## Mg7 Tl2 in P-31m, trigonal
the Boltzmann equation for a metal (on r2SCAN's electron-phonon coupling, with PBEsol's spin-orbit correction) results
mean free path of electrons at 300 K in r2SCAN, with any correction for spin-orbit coupling: 9.9 nm
phonon-limited resistivity at 300 K in r2SCAN, with any correction for spin-orbit coupling: 15.95 μΩ cm
resistivity at 300 K of a square wire 8 nm wide in r2SCAN, with any correction for spin-orbit coupling: 32.8 μΩ cm
Drude lifetime of the electrons at 300 K: 10.0 fs
ratio of the highest to the lowest resistivity by direction in r2SCAN, with any correction for spin-orbit coupling: 1.01
phonon-limited resistivity at 300 K along the best direction in r2SCAN, with any correction for spin-orbit coupling: 15.79 μΩ cm

## Bi1 Sc2 Se1 in R-3m, rhombohedral
the Boltzmann equation for a metal (on r2SCAN's electron-phonon coupling, with PBEsol's spin-orbit correction) results
mean free path of electrons at 300 K in r2SCAN, with any correction for spin-orbit coupling: 3.8 nm
phonon-limited resistivity at 300 K in r2SCAN, with any correction for spin-orbit coupling: 48.54 μΩ cm
resistivity at 300 K of a square wire 8 nm wide in r2SCAN, with any correction for spin-orbit coupling: 60.4 μΩ cm
Drude lifetime of the electrons at 300 K in r2SCAN, with any correction for spin-orbit coupling: 7.9 fs
ratio of the highest to the lowest resistivity by direction: 1.66
phonon-limited resistivity at 300 K along the best direction: 42.13 μΩ cm

## Hf1 N2 Y1 in R-3m, rhombohedral
the Boltzmann equation for a metal (on r2SCAN's electron-phonon coupling, with PBEsol's spin-orbit correction) results
mean free path of electrons at 300 K in r2SCAN, with any correction for spin-orbit coupling: 9.8 nm
phonon-limited resistivity at 300 K: 12.51 μΩ cm
resistivity at 300 K of a square wire 8 nm wide in r2SCAN, with any correction for spin-orbit coupling: 26.6 μΩ cm
Drude lifetime of the electrons at 300 K in r2SCAN, with any correction for spin-orbit coupling: 9.5 fs
ratio of the highest to the lowest resistivity by direction in r2SCAN, with any correction for spin-orbit coupling: 1.14
phonon-limited resistivity at 300 K along the best direction in r2SCAN, with any correction for spin-orbit coupling: 11.50 μΩ cm

## Cd2 Cu1 Zr1 in I4/mmm, tetragonal
phonons alone in r2SCAN, at 300 K results
mean free path of electrons at 300 K in r2SCAN, with any correction for spin-orbit coupling: 7.6 nm
phonon-limited resistivity at 300 K: 23.71 μΩ cm

## Al2 C3 Nb5 in R-3m, rhombohedral
phonons alone in r2SCAN, at 300 K results
mean free path of electrons at 300 K in r2SCAN, with any correction for spin-orbit coupling: 8.7 nm
phonon-limited resistivity at 300 K: 29.34 μΩ cm

## antiperovskite Sc3InN
phonons alone in r2SCAN, at 300 K results
mean free path of electrons at 300 K in r2SCAN, with any correction for spin-orbit coupling: 9.8 nm
phonon-limited resistivity at 300 K: 21.44 μΩ cm

## B1 Se1 Ta1 in R-3m, rhombohedral
the Boltzmann equation for a metal (on r2SCAN's electron-phonon coupling, with PBEsol's spin-orbit correction) results
mean free path of electrons at 300 K in r2SCAN, with any correction for spin-orbit coupling: 10.1 nm
phonon-limited resistivity at 300 K in r2SCAN, with any correction for spin-orbit coupling: 50.34 μΩ cm
resistivity at 300 K of a square wire 8 nm wide in r2SCAN, with any correction for spin-orbit coupling: 50.8 μΩ cm
Drude lifetime of the electrons at 300 K in r2SCAN, with any correction for spin-orbit coupling: 15.6 fs
ratio of the highest to the lowest resistivity by direction: 84.12
phonon-limited resistivity at 300 K along the best direction: 33.76 μΩ cm

## Ca3 Mg2 Zn9 in Immm, orthorhombic
phonons alone in r2SCAN, at 300 K results
mean free path of electrons at 300 K in r2SCAN, with any correction for spin-orbit coupling: 8.4 nm
phonon-limited resistivity at 300 K: 21.98 μΩ cm